Within r²SCAN, calcite-type GaBO3 [R-3c] (+2% biaxial strain in the (10-10) plane) is found to have an effective mass of electrons of 0.54 m₀. Within SevenNet-0 (machine-learned potential), tetragonal AlRu2Ti [#123] (+1% uniaxial strain parallel to [001]) (remark: without LO-TO splitting) is found to have a highest phonon wavenumber at q = 0 (without LO–TO splitting) of 331 cm-1. Within PBE+D4, hexagonal InAuTe2 [#187] (at p = 1 GPa) is found to have a cell volume per atom of 32.4 Å3/atom. Within RPBE+D3, rhombohedral Sn2ZnMgO6 [#146] is found to have a hole conductivity effective mass (directional harmonic mean) of 2.062 m₀. Ga2Al4As3Sb3 [Cm] (+1.5% biaxial strain in the (100) plane) was studied in PBEsol, where its effective mass of electrons equals 0.06 m₀. rhombohedral ScLuB2S6 [#148] was studied in PBEsol, where its heat of formation equals -1.12 eV/atom. CoZn13 [C2/m] was studied in LDA (VWN), where its density of states N(E) averaged over approximately E_F ± 0.4 eV equals 0.241 states/eV per atom. Within MACE-MPA-0 (machine-learned potential), hexagonal ordered W0.5Mo0.5Ru3 [#187] is found to have a min. optical phonon freq. at Γ (imag. as negative) of 99.15 cm-1.